{"compound": "ordered Ga0.2Al0.8P0.8As0.2", "space_group": "No. 8", "method": "HSE", "atomic volume [Å3/atom]": 21}
{"compound": "ordered Hf0.5Zr0.5SSe", "space_group": "No. 8", "system": "two-dimensional (2D) nanosheet, 1 layer", "method": "rVV10", "remark": "doubtful", "electron effective mass [m_e]": 0.44}
{"compound": "Sr3Pt7Zn2", "space_group": "C2/m", "system": "Ni substituting for Zn, 1 in 6", "method": "HSE", "near-Fermi-level density of states (DOS, window half-width ≈ 0.4 eV) [states/eV per atom]": 0.389}
{"compound": "t-Na3SbS4(001)", "system": "10.8 Å film", "method": "GGA-PBEsol", "EA [eV]": 4.1}
{"compound": "ScGa3Al3N7", "space_group": "Cm", "system": "S substituting for N (site 3 of 7), 1 in 21", "method": "vdW-DF2", "net spin magnetisation per cell [Bohr magnetons]": 0.995, "maximum spin magnetic moment on a single atom [Bohr magnetons]": 0.141}
{"compound": "NiAu7", "space_group": "No. 225", "system": "neutral Au interstitial (Au_i), 32-atom cell, Ni-rich", "method": "r²SCAN", "formation enthalpy [eV]": 1.9}
{"compound": "UO2F2", "space_group": "No. 166", "system": "two-dimensional (2D) nanosheet, 2 layers", "method": "HISS+SOC", "E_vac − E_VBM [eV]": 11.0}
{"compound": "La2IrPd(010)", "space_group": "No. 38", "system": "5.9 Å film", "method": "GGA-PBEsol", "calculated E_gap [eV]": 0.0}